Calculated properties

disilver selenide (space group Cmc2₁) by r2SCAN+rVV10 => net spin moment 0.00 μ_B/atom